Relaxed structures from a DFT study of W on Si's site at the perfect 60° dislocation in Si (Fd-3m)

They can include metastable forms and reference structures, such as a clean host or a free molecule. Learned potentials proposed many of the starting structures, and made any amorphous part.

The defect in the dipole's cell (Si575W), relaxed in r2SCAN:
576
Lattice="18.2425 -18.9558 -1.0481 21.6862 18.9558 0.6063 0 0 15.3992" pbc="T T T"
Si 17.632 -2.76 -0.057
Si 23.899 -0.387 -0.142
Si 26.065 0.465 -0.137
Si 19.81 -16.204 0.011
Si 22.098 -15.405 0.024
Si 15.481 -3.595 0.009
Si 22.123 -3.552 -0.027
Si 24.335 -2.733 0.001
Si 15.456 -15.423 0.076
Si 15.63 -13.071 0.139
Si 22.268 -13.037 0.073
Si 24.543 -12.277 0.114
Si 17.839 -12.246 0.091
Si 17.892 -9.886 0.109
Si 24.59 -9.883 0.112
Si 20.104 -9.082 0.085
Si 13.5 -6.827 0.146
Si 20.055 -6.717 0.054
Si 26.835 -6.663 0.125
Si 15.643 -5.947 0.089
Si 22.267 -5.92 0.054
Si 11.296 -3.173 0.145
Si 13.54 -9.146 0.175
Si 26.846 -9.087 0.169
Si 29.086 -5.787 0.187
Si 29.057 -3.335 0.152
Si 11.342 -9.884 0.34
Si 10.888 -0.925 0.333
Si 31.478 -2.691 0.354
Si 9.127 -6.139 0.482
Si 31.958 -0.361 0.513
Si 38.761 -0.424 0.517
Si 6.912 -6.78 0.602
Si 9.141 -3.854 0.588
Si 34.317 0.451 0.582
W 29.439 0.341 0.69
Si 34.906 2.765 0.742
Si 4.982 -2.748 0.755
Si 30.791 3.835 0.882
Si 33.022 6.765 0.879
Si 5.422 -0.413 0.97
Si 7.699 0.308 1.041
Si 1.12 0.411 0.974
Si 30.807 6.122 0.998
Si 8.395 2.615 1.135
Si 28.814 2.693 1.136
Si 28.6 9.871 1.135
Si 10.842 3.284 1.343
Si 10.841 5.737 1.298
Si 26.466 6.788 1.314
Si 13.087 9.052 1.316
Si 26.411 9.113 1.293
Si 24.301 13.06 1.345
Si 17.683 5.909 1.43
Si 24.315 5.925 1.382
Si 13.096 6.627 1.36
Si 19.896 6.706 1.425
Si 19.84 9.07 1.397
Si 15.343 9.855 1.374
Si 22.052 9.873 1.37
Si 22.094 12.233 1.392
Si 15.385 12.25 1.373
Si 17.657 13.019 1.413
Si 24.45 15.413 1.417
Si 15.629 2.723 1.495
Si 22.331 2.746 1.535
Si 17.839 3.544 1.513
Si 24.487 3.572 1.464
Si 17.812 15.389 1.466
Si 20.1 16.186 1.476
Si 13.978 -0.458 1.676
Si 20.554 -0.413 1.729
Si 16.119 0.386 1.665
Si 22.733 0.404 1.742
Si 27.383 -0.28 1.835
Si 18.745 -15.402 1.946
Si 18.763 -3.565 1.883
Si 14.377 -2.808 1.928
Si 20.949 -2.76 1.874
Si 16.504 -16.236 1.97
Si 18.924 -13.04 2.004
Si 21.164 -12.241 1.999
Si 21.218 -9.873 2.009
Si 16.801 -9.089 2.039
Si 23.456 -9.086 2.027
Si 16.743 -6.737 2.014
Si 23.421 -6.707 1.99
Si 18.927 -5.924 1.971
Si 25.656 -5.894 2.03
Si 12.362 -3.903 2.049
Si 25.55 -3.51 1.96
Si 27.797 -2.639 2.042
Si 14.583 -12.242 2.073
Si 14.617 -9.908 2.098
Si 27.973 -9.93 2.114
Si 30.224 -6.632 2.142
Si 12.433 -6.186 2.124
Si 32.512 -5.888 2.247
Si 10.235 -9.166 2.302
Si 32.621 -3.501 2.291
Si 34.963 -2.756 2.346
Si 10.228 -6.864 2.365
Si 35.434 -0.415 2.436
Si 37.722 0.386 2.448
Si 5.862 -5.962 2.549
Si 8.12 -2.95 2.548
Si 30.99 0.871 2.473
Si 5.932 -3.635 2.648
Si 33.966 3.652 2.699
Si 10.841 -0.894 2.779
Si 31.755 3.05 2.808
Si 34.066 5.974 2.784
Si 2.168 -0.4 2.898
Si 4.461 0.404 2.938
Si 8.561 -0.669 2.962
Si 4.944 2.739 2.996
Si 29.719 6.823 2.964
Si 29.696 9.126 3.029
Si 7.293 3.461 3.062
Si 7.417 5.851 3.095
Si 27.764 3.539 3.153
Si 27.602 5.91 3.16
Si 9.708 6.591 3.2
Si 11.962 9.892 3.223
Si 25.319 9.92 3.209
Si 12.151 2.622 3.323
Si 14.29 5.872 3.306
Si 16.525 6.688 3.343
Si 23.203 6.72 3.304
Si 16.483 9.068 3.308
Si 23.143 9.075 3.285
Si 18.722 9.858 3.322
Si 18.769 12.227 3.334
Si 25.346 12.25 3.252
Si 21.009 13.027 3.327
Si 25.614 2.782 3.389
Si 14.4 3.49 3.384
Si 21.188 3.555 3.436
Si 21.018 5.913 3.355
Si 21.177 15.388 3.389
Si 23.421 16.217 3.369
Si 12.691 0.304 3.504
Si 19.004 2.746 3.458
Si 17.23 -0.422 3.632
Si 19.395 0.4 3.623
Si 23.944 -0.402 3.683
Si 26.115 0.467 3.674
Si 22.111 -3.559 3.821
Si 17.64 -2.765 3.798
Si 24.326 -2.749 3.846
Si 19.81 -16.201 3.86
Si 15.472 -15.423 3.91
Si 22.095 -15.398 3.872
Si 22.268 -13.032 3.922
Si 17.843 -12.248 3.939
Si 20.102 -9.085 3.933
Si 20.052 -6.72 3.9
Si 15.644 -5.951 3.944
Si 22.265 -5.926 3.901
Si 15.492 -3.598 3.854
Si 11.217 -2.995 3.858
Si 15.633 -13.069 3.975
Si 24.543 -12.272 3.961
Si 17.891 -9.888 3.957
Si 24.592 -9.88 3.96
Si 26.848 -9.085 4.02
Si 26.84 -6.662 3.977
Si 29.093 -5.784 4.047
Si 29.087 -3.343 4
Si 13.546 -9.171 4.056
Si 13.514 -6.862 4.052
Si 11.34 -9.889 4.199
Si 31.498 -2.632 4.194
Si 32.083 -0.289 4.214
Si 9.134 -6.097 4.317
Si 6.919 -6.758 4.441
Si 9.132 -3.798 4.411
Si 38.768 -0.428 4.363
Si 34.411 0.423 4.359
Si 5.005 -2.748 4.621
Si 34.934 2.747 4.573
Si 33.018 6.761 4.743
Si 1.106 0.415 4.815
Si 30.786 3.842 4.803
Si 5.52 -0.423 4.861
Si 30.798 6.129 4.875
Si 7.867 0.288 4.978
Si 8.428 2.622 4.995
Si 28.601 9.889 4.974
Si 26.466 6.786 5.052
Si 26.413 9.114 5.087
Si 28.709 2.95 5.236
Si 10.857 3.293 5.202
Si 10.848 5.742 5.153
Si 24.316 5.93 5.218
Si 13.101 6.629 5.212
Si 13.09 9.054 5.169
Si 19.839 9.07 5.247
Si 15.345 9.856 5.226
Si 22.052 9.874 5.217
Si 15.39 12.249 5.227
Si 22.095 12.236 5.243
Si 24.305 13.061 5.199
Si 15.618 2.724 5.342
Si 24.476 3.577 5.294
Si 17.68 5.906 5.281
Si 19.893 6.705 5.275
Si 17.661 13.017 5.262
Si 17.818 15.386 5.312
Si 24.463 15.416 5.278
Si 20.101 16.184 5.323
Si 22.324 2.747 5.366
Si 17.834 3.538 5.361
Si 13.847 -0.501 5.499
Si 16.015 0.376 5.499
Si 22.728 0.404 5.547
Si 20.562 -0.415 5.558
Si 18.764 -3.57 5.737
Si 20.947 -2.763 5.723
Si 27.258 -0.33 5.676
Si 16.507 -16.231 5.819
Si 18.749 -15.403 5.799
Si 23.417 -6.709 5.841
Si 18.932 -5.929 5.821
Si 12.29 -3.73 5.812
Si 25.542 -3.516 5.803
Si 14.38 -2.808 5.765
Si 18.925 -13.042 5.855
Si 14.598 -12.267 5.925
Si 21.165 -12.243 5.851
Si 21.217 -9.874 5.86
Si 16.804 -9.091 5.89
Si 23.456 -9.089 5.877
Si 16.748 -6.737 5.865
Si 12.387 -6.054 5.94
Si 25.652 -5.898 5.88
Si 27.789 -2.65 5.866
Si 14.631 -9.942 5.957
Si 27.975 -9.925 5.965
Si 30.232 -6.629 5.994
Si 10.24 -9.134 6.146
Si 32.516 -5.871 6.093
Si 32.633 -3.476 6.126
Si 10.221 -6.833 6.206
Si 34.978 -2.755 6.196
Si 31.383 0.66 6.236
Si 35.458 -0.419 6.273
Si 37.741 0.387 6.299
Si 5.879 -5.957 6.402
Si 8.18 -2.949 6.42
Si 29.103 0.883 6.385
Si 5.975 -3.627 6.511
Si 34.004 3.636 6.536
Si 31.82 2.946 6.63
Si 34.078 5.961 6.632
Si 2.143 -0.397 6.731
Si 4.418 0.415 6.748
Si 4.942 2.745 6.837
Si 29.703 6.873 6.819
Si 8.759 -0.724 6.92
Si 7.293 3.475 6.902
Si 7.416 5.861 6.941
Si 29.698 9.169 6.878
Si 27.572 3.877 7.043
Si 27.506 6.162 7.017
Si 9.708 6.598 7.049
Si 25.336 9.894 7.043
Si 23.211 6.725 7.147
Si 23.148 9.079 7.132
Si 11.965 9.895 7.076
Si 25.363 12.235 7.095
Si 12.156 2.592 7.183
Si 25.561 2.788 7.235
Si 14.4 3.481 7.239
Si 14.288 5.865 7.159
Si 21.025 5.913 7.201
Si 16.524 6.683 7.194
Si 16.483 9.064 7.159
Si 18.721 9.856 7.173
Si 18.767 12.226 7.186
Si 21.006 13.025 7.178
Si 21.168 15.386 7.238
Si 23.406 16.219 7.213
Si 19.007 2.746 7.304
Si 21.193 3.552 7.282
Si 17.226 -0.418 7.447
Si 12.755 0.279 7.428
Si 23.828 -0.406 7.518
Si 19.404 0.399 7.452
Si 25.966 0.439 7.496
Si 17.63 -2.76 7.642
Si 19.817 -16.204 7.714
Si 22.103 -15.405 7.725
Si 15.48 -3.593 7.709
Si 22.108 -3.562 7.67
Si 24.316 -2.743 7.689
Si 15.481 -15.428 7.769
Si 15.639 -13.077 7.835
Si 22.271 -13.036 7.774
Si 24.546 -12.275 7.815
Si 17.844 -12.248 7.79
Si 17.891 -9.889 7.808
Si 24.593 -9.88 7.812
Si 20.102 -9.086 7.784
Si 13.501 -6.824 7.846
Si 20.05 -6.722 7.753
Si 26.843 -6.655 7.826
Si 15.644 -5.946 7.788
Si 22.261 -5.928 7.752
Si 29.093 -3.313 7.845
Si 11.296 -3.17 7.845
Si 13.543 -9.141 7.875
Si 26.85 -9.081 7.871
Si 29.096 -5.767 7.891
Si 11.343 -9.869 8.041
Si 10.887 -0.922 8.033
Si 31.529 -2.632 8.054
Si 9.126 -6.133 8.181
Si 38.773 -0.426 8.228
Si 32.218 -0.321 8.169
Si 34.49 0.402 8.235
Si 6.91 -6.771 8.303
Si 9.141 -3.849 8.287
Si 34.949 2.738 8.427
Si 4.978 -2.748 8.455
Si 30.805 3.853 8.583
Si 33.03 6.782 8.578
Si 5.413 -0.412 8.672
Si 7.694 0.307 8.742
Si 1.126 0.409 8.682
Si 30.816 6.14 8.692
Si 29.044 0.919 8.836
Si 8.393 2.615 8.835
Si 28.595 9.882 8.838
Si 28.642 3.171 8.946
Si 10.842 3.284 9.043
Si 10.842 5.737 8.998
Si 26.43 6.841 8.98
Si 13.09 9.051 9.018
Si 26.394 9.152 8.978
Si 24.304 13.052 9.038
Si 17.688 5.909 9.13
Si 24.299 5.937 9.078
Si 13.098 6.626 9.062
Si 19.901 6.706 9.124
Si 19.842 9.071 9.096
Si 15.345 9.858 9.075
Si 22.055 9.874 9.067
Si 22.094 12.235 9.092
Si 15.388 12.255 9.074
Si 17.661 13.019 9.116
Si 24.447 15.408 9.116
Si 15.634 2.724 9.195
Si 22.309 2.748 9.229
Si 17.845 3.544 9.213
Si 24.456 3.582 9.151
Si 17.82 15.389 9.17
Si 20.105 16.186 9.18
Si 13.982 -0.455 9.377
Si 20.542 -0.413 9.427
Si 27.188 -0.295 9.444
Si 16.124 0.388 9.367
Si 22.716 0.406 9.43
Si 18.752 -15.401 9.648
Si 18.759 -3.566 9.583
Si 25.543 -3.5 9.646
Si 14.38 -2.804 9.629
Si 20.944 -2.76 9.572
Si 16.516 -16.238 9.672
Si 18.927 -13.04 9.705
Si 21.166 -12.239 9.7
Si 21.219 -9.871 9.709
Si 16.799 -9.093 9.738
Si 23.457 -9.083 9.726
Si 16.741 -6.74 9.714
Si 23.42 -6.703 9.689
Si 18.925 -5.926 9.67
Si 25.654 -5.887 9.726
Si 12.364 -3.897 9.748
Si 27.783 -2.611 9.701
Si 14.58 -12.254 9.767
Si 14.614 -9.917 9.795
Si 27.974 -9.928 9.814
Si 30.227 -6.628 9.839
Si 12.437 -6.179 9.823
Si 32.514 -5.883 9.948
Si 10.24 -9.149 10.002
Si 32.626 -3.494 9.987
Si 31.146 0.718 9.987
Si 10.231 -6.851 10.065
Si 34.969 -2.76 10.056
Si 8.119 -2.949 10.248
Si 35.458 -0.426 10.169
Si 37.736 0.383 10.173
Si 5.861 -5.958 10.251
Si 5.931 -3.632 10.349
Si 33.96 3.624 10.364
Si 10.841 -0.891 10.478
Si 31.758 2.945 10.451
Si 34.061 5.955 10.472
Si 2.16 -0.402 10.612
Si 4.455 0.403 10.644
Si 8.561 -0.668 10.662
Si 4.942 2.739 10.7
Si 29.726 6.84 10.665
Si 29.702 9.143 10.729
Si 7.293 3.46 10.763
Si 7.417 5.851 10.796
Si 27.6 3.8 10.917
Si 27.538 6.108 10.887
Si 9.708 6.592 10.9
Si 11.963 9.894 10.923
Si 25.316 9.924 10.918
Si 12.153 2.622 11.023
Si 14.293 5.871 11.006
Si 16.529 6.687 11.042
Si 23.202 6.724 11.009
Si 16.487 9.067 11.007
Si 23.141 9.079 10.988
Si 18.725 9.858 11.023
Si 18.77 12.229 11.039
Si 25.345 12.253 10.956
Si 21.011 13.027 11.031
Si 25.554 2.798 11.092
Si 14.404 3.49 11.084
Si 21.192 3.555 11.146
Si 21.018 5.914 11.058
Si 21.174 15.39 11.097
Si 23.42 16.212 11.073
Si 12.692 0.304 11.204
Si 19.008 2.747 11.163
Si 17.238 -0.419 11.337
Si 19.406 0.402 11.334
Si 23.919 -0.388 11.381
Si 26.081 0.488 11.358
Si 22.113 -3.553 11.519
Si 17.643 -2.762 11.5
Si 24.327 -2.736 11.54
Si 19.804 -16.202 11.568
Si 15.464 -15.428 11.601
Si 22.091 -15.399 11.576
Si 22.266 -13.033 11.623
Si 17.84 -12.249 11.637
Si 20.102 -9.083 11.632
Si 20.053 -6.718 11.6
Si 15.647 -5.947 11.644
Si 22.266 -5.921 11.601
Si 15.495 -3.594 11.554
Si 11.218 -2.992 11.558
Si 15.629 -13.073 11.674
Si 24.541 -12.272 11.662
Si 17.89 -9.888 11.657
Si 24.59 -9.879 11.66
Si 26.846 -9.084 11.718
Si 26.835 -6.658 11.673
Si 29.083 -5.776 11.735
Si 29.07 -3.327 11.682
Si 13.554 -9.165 11.754
Si 13.518 -6.857 11.75
Si 11.349 -9.878 11.894
Si 31.476 -2.655 11.894
Si 9.136 -6.093 12.019
Si 31.979 -0.31 11.954
Si 6.922 -6.753 12.142
Si 9.133 -3.795 12.112
Si 38.746 -0.426 12.098
Si 34.339 0.421 12.057
Si 5.006 -2.748 12.323
Si 34.924 2.738 12.254
Si 33.036 6.776 12.431
Si 1.092 0.415 12.534
Si 30.86 3.835 12.457
Si 5.522 -0.424 12.562
Si 30.827 6.128 12.557
Si 7.869 0.288 12.679
Si 8.429 2.622 12.696
Si 28.603 9.895 12.679
Si 28.703 3.194 12.838
Si 26.445 6.837 12.827
Si 26.404 9.153 12.822
Si 10.858 3.292 12.901
Si 10.848 5.741 12.852
Si 24.311 5.939 12.93
Si 13.101 6.628 12.91
Si 13.09 9.052 12.866
Si 19.84 9.069 12.949
Si 15.346 9.853 12.924
Si 22.053 9.873 12.922
Si 15.388 12.246 12.924
Si 22.096 12.235 12.946
Si 24.307 13.056 12.907
Si 15.62 2.723 13.043
Si 24.477 3.585 13.026
Si 17.682 5.905 12.982
Si 19.895 6.703 12.98
Si 17.658 13.018 12.968
Si 17.809 15.389 13.028
Si 24.465 15.412 12.982
Si 20.093 16.185 13.033
Si 22.328 2.751 13.086
Si 17.836 3.538 13.065
Si 13.848 -0.501 13.199
Si 16.017 0.376 13.201
Si 20.583 -0.408 13.274
Si 22.758 0.413 13.28
Si 18.771 -3.566 13.438
Si 20.956 -2.757 13.427
Si 27.223 -0.309 13.363
Si 16.478 -16.232 13.524
Si 18.73 -15.405 13.501
Si 23.419 -6.703 13.54
Si 18.936 -5.925 13.522
Si 12.291 -3.73 13.512
Si 25.544 -3.499 13.5
Si 14.381 -2.809 13.466
Si 18.918 -13.043 13.556
Si 14.598 -12.263 13.624
Si 21.16 -12.242 13.551
Si 21.216 -9.872 13.559
Si 16.806 -9.088 13.589
Si 23.456 -9.085 13.576
Si 16.751 -6.734 13.565
Si 12.388 -6.055 13.64
Si 25.655 -5.888 13.579
Si 27.793 -2.627 13.559
Si 14.634 -9.938 13.656
Si 27.972 -9.927 13.662
Si 30.222 -6.632 13.685
Si 10.244 -9.137 13.845
Si 32.507 -5.887 13.79
Si 32.61 -3.497 13.824
Si 28.992 1.132 13.809
Si 10.223 -6.835 13.906
Si 34.944 -2.751 13.907
Si 35.333 -0.399 14.013
Si 37.666 0.392 14.023
Si 31.286 0.717 13.971
Si 5.88 -5.958 14.105
Si 8.182 -2.95 14.121
Si 5.977 -3.628 14.212
Si 34.015 3.645 14.214
Si 31.835 2.972 14.342
Si 34.079 5.968 14.327
Si 2.149 -0.398 14.433
Si 4.422 0.415 14.45
Si 4.943 2.744 14.538
Si 29.722 6.862 14.513
Si 8.762 -0.726 14.619
Si 7.293 3.475 14.602
Si 7.415 5.861 14.64
Si 29.705 9.159 14.572
Si 27.537 6.127 14.747
Si 9.707 6.596 14.747
Si 27.66 3.833 14.843
Si 23.149 9.078 14.839
Si 11.961 9.892 14.77
Si 25.334 9.9 14.778
Si 25.364 12.239 14.811
Si 12.155 2.591 14.882
Si 25.609 2.797 14.945
Si 14.398 3.48 14.938
Si 14.287 5.864 14.858
Si 21.026 5.912 14.908
Si 16.522 6.683 14.894
Si 23.212 6.724 14.862
Si 16.482 9.063 14.858
Si 18.719 9.854 14.873
Si 18.766 12.223 14.887
Si 21.005 13.023 14.879
Si 21.169 15.384 14.94
Si 23.407 16.219 14.914
Si 19.009 2.746 15.01
Si 21.195 3.551 14.996
Si 17.229 -0.418 15.148
Si 12.754 0.277 15.127
Si 19.408 0.399 15.158
